Calculated properties

r2SCAN run on YHgV3O8 (Cmc2_1) finished: net moment = 0.00 μB per atom
r2SCAN run on TiMoCo2 (Fm-3m) finished: net moment = 0.94 μB per atom
r2SCAN run on MgMn3Cr4O12 (Im-3) finished: net moment = 1.15 μB per atom
PBE run on Ta2FeC2 (P4/mbm) finished: net moment = 0.35 μB per atom
PBE+U run on NaCoGe2O6 (C222) finished: net moment = 0.00 μB per atom
PBE run on CoPt (Pm-3m) finished: net moment = 1.16 μB per atom [experiment: CoPt (tetragonal, P4/mmm): saturation moment per atom 1.18 μB (low temperature)]
SCAN run on CoNiB (Fmmm), P = 16 GPa finished: net moment = 0.39 μB per atom
LDA+U run on CdCl2-type NiCl2 (R-3m) finished: net moment = 0.67 μB per atom